Simulation summary

[ωB97M-V//r2SCAN+rVV10 with a CCSD(T) cluster correction] amorphous Si3N4 with 4.3 NH2 and 4.3 NH per nm², reaction N-H* + PH2(tBu) → N-PH(tBu)* + H2 (PH2(tBu) = (tert-butyl)phosphine), 1.16 nm² cell (remark: r2SCAN+rVV10 missed its lab check on barriers; its edge-sharing tetrahedra may be unusually reactive; one patch of a glass that a learned potential made; the slab has a lower form): transition-state energy (relative to the separated reactants) = 1.95 eV
[r2SCAN+rVV10] amorphous Al2O3 surface with an OH density of 7.2 nm⁻², reaction O-H* + MoO2Cl2 → O-MoO2Cl* + HCl at a full inhibitor layer of butylamine (bound by BuNH2 + OH* → C4H10N* + H2O; 3.6 per nm²), less one molecule per cell,, A = 1.11 nm² per cell (remark: not checked against measurements; an unconfirmed saddle; one patch of a glass that a learned potential made; the slab has a lower form): transition-state energy (relative to the separated reactants) = -0.57 eV, activation barrier (from the adsorbed state) = 0.78 eV
[optB88-vdW//r2SCAN+rVV10] bare Ru(0001), reaction HfI4 → HfI3* + I* at a full inhibitor layer of butanal (bound by butanal → C4H7O* + ½ H2; 3.8 per nm²), less one molecule per cell,, 1.57 nm² cell (remark: not checked against measurements; from a constrained structure, not a true saddle; the inhibitors move aside, over an unknown barrier): transition-state energy (relative to the separated reactants) = -3.48 eV, shift of the transition-state energy by the inhibitor (inhibited less uninhibited surface, each at its best site) = 1.16 eV
[rev-vdW-DF2//r2SCAN+rVV10] amorphous SiO2 surface with an OH density of 4.1 nm⁻², reaction O-H* + MoO2Cl2 → O-MoO2Cl* + HCl at a full inhibitor layer of butanoic acid (bound by nPrCOOH + OH* → C4H7O2* + H2O; 3.4 per nm²), A = 1.45 nm² per cell (remark: not checked against measurements; an unconfirmed saddle; one patch of a glass that a learned potential made; the slab has a lower form): transition-state energy (relative to the separated reactants) = 1.01 eV, activation barrier (from the adsorbed state) = 1.64 eV
[optB88-vdW//r2SCAN+rVV10] pristine W(110), reaction Hf(NMe2)4 → C8H23HfN4* + H* (by C-H scission; Hf(NMe2)4 = tetrakis(dimethylamido)hafnium) at a full inhibitor layer of 1,2,4-triazole (bound by triazole → C2H3N3*; 2.7 per nm²), less one molecule per cell,, A = 1.48 nm² per cell (remark: not checked against measurements): transition-state energy (relative to the separated reactants) = -0.87 eV, activation barrier (from the adsorbed state) = 0.94 eV, shift of the transition-state energy by the inhibitor (inhibited less uninhibited surface, each at its best site) = 2.05 eV, reaction energy (from the separated reactants to the adsorbed products) = -2.15 eV
[HSE06-D3(BJ)//r2SCAN+rVV10] amorphous MoO3 with 4.1 OH/nm² (model of the native oxide on Mo), reaction Ru(tmm)(CO)3 → Ru(tmm)(CO)2* + CO (Ru(tmm)(CO)3 = tricarbonyl(trimethylenemethane)ruthenium) at a full inhibitor layer of (dimethylamino)trimethylsilane (bound by SiMe3(NMe2) + H* → SiC3H9* + C2H7N; 2.7 per nm²), less one molecule per cell,, A = 1.46 nm² per cell (remark: not checked against measurements; from a constrained structure, not a true saddle; one patch of a glass that a learned potential made): transition-state energy (relative to the separated reactants) = 1.31 eV, shift of the transition-state energy by the inhibitor (inhibited less uninhibited surface, each at its best site) = -0.01 eV
[HSE06-D3(BJ)//r2SCAN+rVV10] hydroxylated monoclinic ZrO2(-111) with 4.5 bridging OH nm⁻², reaction O-H* + MoCl5 → O-MoCl4* + HCl at a full inhibitor layer of butanethiol (bound by BuSH + OH* → C4H9S* + H2O; 3.0 per nm²), A = 1.33 nm² per cell (remark: not checked against measurements; from a constrained structure, not a true saddle): transition-state energy (relative to the separated reactants) = -0.95 eV, activation barrier (from the adsorbed state) = 1.71 eV, shift of the transition-state energy by the inhibitor (inhibited less uninhibited surface, each at its best site) = 1.49 eV
[optB88-vdW//r2SCAN+rVV10] pristine Cu(111), reaction [C4H9S]* + Hf(NMe2)4 → NMe2* + [C4H9S]Hf(NMe2)3* (Hf(NMe2)4 = tetrakis(dimethylamido)hafnium) at a full inhibitor layer of diethyl sulfide (bound by Et2S → C4H9S* + ½ H2; 2.7 per nm²), less one molecule per cell,, A = 1.48 nm² per cell (remark: not checked against measurements): transition-state energy (relative to the separated reactants) = 0.58 eV, activation barrier (from the adsorbed state) = 1.77 eV, reaction energy (from the separated reactants to the adsorbed products) = 0.16 eV
[rev-vdW-DF2 on r2SCAN+rVV10 geometries] porous OSG low-k dielectric (SiCOH) with Si:CH3 = 3:2 (represented by Si27C18O45H54), reaction Si-O + HF → Si-F + H-O of one molecule with one Si-O bond, scission of a representative 1.63 Å bond, with 3 O and 1 C around the attacked silicon and 2 Si subtending 133° at the leaving oxygen (remark: barely checked against measurements; the glass is a bond-switching model; probably about 0.2 eV too low, to judge by coupled cluster on molecules): transition-state energy (relative to the free gas and the empty glass) = 0.91 eV, activation barrier (from the molecule's lowest state beside the bond) = 1.32 eV
[HSE06-D3(BJ)//r2SCAN+rVV10] amorphous Ta2O5 with 4.7 OH per nm², reaction [C2H5O]* + MoCl5 → Cl* + [C2H5O]MoCl4 at a full inhibitor layer of ethanol (bound by EtOH + OH* → C2H5O* + H2O; 4.7 per nm²), 1.27 nm² cell (remark: not checked against measurements; a higher saddle may lie on the way; from a constrained structure, not a true saddle; one patch of a glass that a learned potential made; the products lie above the transition state; the slab has a lower form; the top may be a constrained point on the way into the layer): transition-state energy (relative to the separated reactants) = -0.58 eV
[r2SCAN on r2SCAN+rVV10 geometries] vitreous Si2N2O, reaction Si-O + NH3 → Si-NH2 + H-O of one molecule with one Si-O bond, at one 1.67 Å bond selected for a low product energy, attacked Si coordinated by 2 O and 2 N, leaving O by 2 Si, Si–O–Si angle 89° (remark: barely checked against measurements; a learned potential made the glass; probably about 0.2 eV too low, to judge by coupled cluster on molecules; a higher saddle may lie on the way): transition-state energy (relative to the free gas and the empty glass) = 2.75 eV, activation barrier (from the molecule's lowest state beside the bond) = 1.92 eV
[optB88-vdW//r2SCAN+rVV10] amorphous HfO2 surface with an OH density of 6.7 nm⁻², reaction O-H* + Ru(EtCp)2 → O-Ru(EtCp)* + EtCpH (Ru(EtCp)2 = bis(ethylcyclopentadienyl)ruthenium) at a full inhibitor layer of trimethoxy(propyl)silane (bound by Si(nPr)(OMe)3 + H* → SiC5H13O2* + CH4O; 2.5 per nm²), less one molecule per cell,, A = 1.19 nm² per cell (remark: not checked against measurements; a surface atom is drawn up, over an unknown barrier; an unconfirmed saddle; one patch of a glass that a learned potential made): transition-state energy (relative to the separated reactants) = 1.76 eV, activation barrier (from the adsorbed state) = 3.03 eV, shift of the transition-state energy by the inhibitor (inhibited less uninhibited surface, each at its best site) = 1.36 eV
[rev-vdW-DF2//r2SCAN+rVV10] bare Mo(110), reaction HfCl4 → HfCl3* + Cl* at a full inhibitor layer of acetylacetone (enol) (bound by Hacac → C5H7O2* + ½ H2; 3.3 per nm²), less one molecule per cell,, 1.54 nm² cell (remark: not checked against measurements): transition-state energy (relative to the separated reactants) = -1.15 eV, activation barrier (from the adsorbed state) = 0.10 eV, shift of the transition-state energy by the inhibitor (inhibited less uninhibited surface, each at its best site) = 1.69 eV, reaction energy (from the separated reactants to the adsorbed products) = -1.35 eV
[r2SCAN+rVV10] clean (001) surface of C54-type TiSi2, reaction Mo(CO)6 → Mo(CO)5* + CO* (with further changes of bonds), A = 1.57 nm² per cell (remark: this method missed its lab check on barriers; other bonds change too; the slab has a lower form): transition-state energy (relative to the separated reactants) = -2.67 eV
[r2SCAN on r2SCAN+rVV10 geometries] vitreous HfSiO4, reaction Si-O + H2O → Si-OH + H-O of one molecule with one Si-O bond, single typical site: bond length 1.62 Å, Si under attack with 4 O neighbors, departing O with 2 Si neighbors and a bond angle of 140° (remark: barely checked against measurements; a learned potential made the glass; probably about 0.2 eV too low, to judge by coupled cluster on molecules; the search is unsure in glasses with a metal; the highest of 2 saddles): transition-state energy (relative to the free gas and the empty glass) = 1.69 eV
[optB88-vdW//r2SCAN+rVV10] pristine Co(0001), reaction Ru(tmm)(CO)3 → C7H5O3Ru* + H* (by C-H scission; Ru(tmm)(CO)3 = tricarbonyl(trimethylenemethane)ruthenium) at a full inhibitor layer of acetylacetone (enol) (bound by Hacac → C5H7O2* + ½ H2; 2.7 per nm²), less one molecule per cell,, A = 1.47 nm² per cell (remark: not checked against measurements; an unconfirmed saddle; the inhibitors move aside, over an unknown barrier): transition-state energy (relative to the separated reactants) = -1.37 eV, activation barrier (from the adsorbed state) = 0.94 eV, shift of the transition-state energy by the inhibitor (inhibited less uninhibited surface, each at its best site) = 0.60 eV
[rev-vdW-DF2 on r2SCAN+rVV10 geometries] OSG (SiCOH) with one methyl group per three Si atoms (modeled as Si30C10O55H30), reaction Si-CH3 + NH3 → Si-NH2 + CH4 of one molecule with one Si-CH3 bond, for one representative 1.83 Å Si–C bond, attacked Si coordinated by 3 O and 1 C, leaving C by 3 H and 1 Si, at 110°, 111° and 111° to the breaking bond (remark: barely checked against measurements; the glass is a bond-switching model; probably about 0.2 eV too low, to judge by coupled cluster on molecules): transition-state energy (relative to the free gas and the empty glass) = 2.03 eV, activation barrier (from the molecule's lowest state beside the bond) = 2.40 eV
[optB88-vdW//r2SCAN+rVV10] bare TiN(100), reaction [C2H6N]* + Mo(PhEt)2 → [C2H6N]Mo(PhEt)* + PhEt (Mo(PhEt)2 = bis(ethylbenzene)molybdenum) at a full inhibitor layer of bis(dimethylamino)dimethylsilane (bound by SiMe2(NMe2)2 → SiC4H12N* + C2H6N*; 1.1 per nm²), less one molecule per cell,, 1.78 nm² cell (remark: not checked against measurements; a structure isn't fully relaxed; from a constrained structure, not a true saddle; its electronic state is in doubt; the true top may be higher): transition-state energy (relative to the separated reactants) = 1.19 eV
[rev-vdW-DF2 on r2SCAN+rVV10 geometries] amorphous Si4O5N2, reaction Si-O + HF → Si-F + H-O of one molecule with one Si-O bond, at one 1.64 Å bond picked for a low transition state, with the attacked Si bonded to 3 O and 1 N, and the leaving O to 2 Si at an angle of 94° to the bond (remark: barely checked against measurements; a learned potential made the glass; probably about 0.2 eV too low, to judge by coupled cluster on molecules): transition-state energy (relative to the free gas and the empty glass) = 0.13 eV, activation barrier (from the molecule's lowest state beside the bond) = 0.59 eV
[PBE0-D3(BJ) on r2SCAN+rVV10 geometries] hydrogenated amorphous silicon carbide (SiC:H) with 42% H (modelled as Si40C44H60), reaction Si-C + H2O → Si-OH + H-C of one molecule with one Si-C bond, at one 1.9 Å bond picked for a low transition state, with the attacked Si bonded to 4 C, and the leaving C to 4 Si at angles of 86°, 121° and 122° to the bond (remark: barely checked against measurements; the glass is a bond-switching model; probably about 0.2 eV too low, to judge by coupled cluster on molecules): transition-state energy (relative to the free gas and the empty glass) = 1.22 eV, activation barrier (from the molecule's lowest state beside the bond) = 1.47 eV
[rev-vdW-DF2 on r2SCAN+rVV10 geometries] amorphous SiOₓ with x = 1.75 (modelled as Si40O70), reaction Si-Si + HF → Si-F + H-Si of one molecule with one Si-Si bond, mean over 3 typical bonds (remark: barely checked against measurements; the glass is a bond-switching model; probably about 0.2 eV too low, to judge by coupled cluster on molecules; many such bonds gave no path): transition-state energy (relative to the free gas and the empty glass) = 1.56 eV, activation barrier (from the molecule's lowest state beside the bond) = 1.78 eV
[r2SCAN on r2SCAN+rVV10 geometries] CH2-bridged OSG (SiCOH) with CH2 at 25% of the bridging sites (modeled as Si32C16O48H32), reaction Si-C + H2O → Si-OH + H-C of one molecule with one Si-C bond, for one representative 1.86 Å Si–C bond, attacked Si coordinated by 2 O and 2 C, leaving C by 2 H and 2 Si, at 108°, 110° and 118° to the breaking bond (remark: barely checked against measurements; the glass is a bond-switching model; probably about 0.2 eV too low, to judge by coupled cluster on molecules): transition-state energy (relative to the free gas and the empty glass) = 2.13 eV, activation barrier (from the molecule's lowest state beside the bond) = 2.52 eV
[optB88-vdW//r2SCAN+rVV10] bare Pt(111), reaction HfCl4 → HfCl3* + Cl* at a full inhibitor layer of (dimethylamino)trimethylsilane (bound by SiMe3(NMe2) → SiC5H14N* + ½ H2; 1.8 per nm²), 1.67 nm² cell (remark: not checked against measurements; the inhibitors move aside, over an unknown barrier; the top may be a constrained point on the way into the layer): transition-state energy (relative to the separated reactants) = -0.30 eV, shift of the transition-state energy by the inhibitor (inhibited less uninhibited surface, each at its best site) = 0.93 eV
[r2SCAN on r2SCAN+rVV10 geometries] a-SiCN:H with 39 at.% H (modeled as Si36N22C28H54), reaction Si-C + HF → Si-F + H-C of one molecule with one Si-C bond, for cleavage of one typical 1.85 Å bond between the Si under attack (bound to 1 H, 1 N, 2 C) and the departing C (bound to 1 H, 3 Si, at 106°, 110° and 116° to that bond) (remark: barely checked against measurements; the glass is a bond-switching model; probably about 0.2 eV too low, to judge by coupled cluster on molecules): transition-state energy (relative to the free gas and the empty glass) = 1.87 eV, activation barrier (from the molecule's lowest state beside the bond) = 2.44 eV
[rev-vdW-DF2 on r2SCAN+rVV10 geometries] vitreous In2O3, reaction In-O + H2O → In-OH + H-O of one molecule with one In-O bond, one bond chosen for a low-lying TS, d(In–O) = 2.02 Å, ∠In–O–In = 98° and 138° from this bond, 6 O on the attacked In, 3 In on the leaving O (remark: barely checked against measurements; a learned potential made the glass; other bonds change too; probably about 0.2 eV too low, to judge by coupled cluster on molecules; the search is unsure in glasses with a metal; the attacked bond doesn't fully break): transition-state energy (relative to the free gas and the empty glass) = 0.40 eV, activation barrier (from the molecule's lowest state beside the bond) = 0.46 eV
[r2SCAN on r2SCAN+rVV10 geometries] Si22C22O33H66 model of organosilicate glass (SiCOH) with a methyl-to-silicon ratio of 1, reaction Si-O + NH3 → Si-NH2 + H-O of one molecule with one Si-O bond, lowest-lying among such bonds considered (remark: barely checked against measurements; the glass is a bond-switching model; probably about 0.2 eV too low, to judge by coupled cluster on molecules): transition-state energy (relative to the free gas and the empty glass) = 1.12 eV
[r2SCAN+rVV10] Cu2O(100) with bridging OH at an areal density of 5.6/nm², standing in for copper's native oxide, reaction O-H* + Ru(PhEt)(Et-chd) → O-Ru(Et-chd)(PhEt·H)* (Ru(PhEt)(Et-chd) = (1-ethyl-1,4-cyclohexadiene)(ethylbenzene)ruthenium), A = 1.43 nm² per cell (remark: this method missed its lab check on barriers; a lower path may exist): transition-state energy (relative to the separated reactants) = 0.42 eV
[r2SCAN on r2SCAN+rVV10 geometries] vitreous ZrSiO4, reaction Zr-O + H2O → Zr-OH + H-O of one molecule with one Zr-O bond, local geometry of one site picked for a low-energy final state: 2.02 Å bond from the attacked Zr (6 O ligands) to the leaving O (bound to 3 Zr, angles to the bond 92° and 159°) (remark: barely checked against measurements; a learned potential made the glass; other bonds change too; probably about 0.2 eV too low, to judge by coupled cluster on molecules; the search is unsure in glasses with a metal; the attacked bond doesn't fully break; a higher saddle may lie on the way): transition-state energy (relative to the free gas and the empty glass) = 0.93 eV
[optB88-vdW//r2SCAN+rVV10] amorphous TiO2 surface with an OH density of 4.1 nm⁻², reaction Ru(tmm)(CO)3 → Ru(tmm)(CO)2* + CO (Ru(tmm)(CO)3 = tricarbonyl(trimethylenemethane)ruthenium) at a full inhibitor layer of acetylacetone (enol) (bound by Hacac + OH* → C5H7O2* + H2O; 2.0 per nm²), less one molecule per cell,, A = 1.46 nm² per cell (remark: not checked against measurements; from a constrained structure, not a true saddle; one patch of a glass that a learned potential made): transition-state energy (relative to the separated reactants) = 0.88 eV, activation barrier (from the adsorbed state) = 1.85 eV, shift of the transition-state energy by the inhibitor (inhibited less uninhibited surface, each at its best site) = 0.16 eV
[rev-vdW-DF2 on r2SCAN+rVV10 geometries] C96H54 model of a-C:H at 36 at% H, reaction C=C + H2O → C(OH)-CH of one molecule with one C=C bond, at one 1.34 Å bond picked as typical, with the attacked C bonded to 1 H and 2 C, and the double bond's other C to 3 C at angles of 117° and 126° to the bond (remark: barely checked against measurements; the glass is a bond-switching model; probably about 0.2 eV too low, to judge by coupled cluster on molecules): transition-state energy (relative to the free gas and the empty glass) = 2.56 eV, activation barrier (from the molecule's lowest state beside the bond) = 2.14 eV
[r2SCAN on r2SCAN+rVV10 geometries] vitreous CaMgSi2O6, reaction Si-O + H2O → Si-OH + H-O of one molecule with one Si-O bond, lowest-lying among such bonds considered (remark: barely checked against measurements; a learned potential made the glass; probably about 0.2 eV too low, to judge by coupled cluster on molecules; the search is unsure in glasses with a metal): transition-state energy (relative to the free gas and the empty glass) = -0.02 eV